Simulation summary

## Zn3Pt [Pm-3m], neutral O interstitial, supercell size: 32 atoms
GGA-PBEsol results
remark: doubtful
density of states N(E) averaged over approximately E_F ± 0.4 eV: 0.251 states/eV per atom

## La8As3Se5 [R-3m], Br incorporated on the Se sublattice (site 1 of 3), 1 out of 10
vdW-DF3-opt1 results
density of states N(E) averaged over approximately E_F ± 0.4 eV: 0.493 states/eV per atom

## Y3GeTe2 [P-3m1]
GGA-PBEsol results
density of states N(E) averaged over approximately E_F ± 0.4 eV: 0.326 states/eV per atom

## Co3ZrSc2 [P-3m1]
r2SCAN+rVV10 results
density of states N(E) averaged over approximately E_F ± 0.4 eV: 0.404 states/eV per atom
spin polarisation near the Fermi level: 33.61 %
highest spin magnetic moment among all atomic sites: 1.193 Bohr magnetons

## Hf2CN [I41/amd], P substituting for N, 1 in 8
r2SCAN+D3(BJ) results
density of states N(E) averaged over approximately E_F ± 0.4 eV: 0.214 states/eV per atom

## Bi6AuPt [C2/m], neutral Au vacancy, supercell size: 32 atoms
r²SCAN results
density of states N(E) averaged over approximately E_F ± 0.4 eV: 0.471 states/eV per atom

## V5S4 [I4/m], Pd incorporated on the vanadium sublattice (7-fold site), 1 out of 15
GGA-PBEsol results
remark: doubtful: the average over energy may be far from the value at the Fermi level itself, and can even change the other way
density of states N(E) averaged over approximately E_F ± 0.4 eV: 0.591 states/eV per atom

## Mo7Nb9 [Pm-3m], Hf incorporated on the Nb sublattice (next to 7 Mo and 1 Nb), 1 out of 18
r2SCAN+SOC results
density of states N(E) averaged over approximately E_F ± 0.4 eV: 0.827 states/eV per atom